| formula | symmetry | case | functional | formation energy [eV] |
|---|---|---|---|---|
| Ga$_{2}$AlBAs$_{4}$ | P$\bar{4}$2m, tetragonal | neutral B antisite on the As site (BAs), 64-atom supercell, elemental reference states | PET-OMat-S (machine-learned potential) | 1.90 |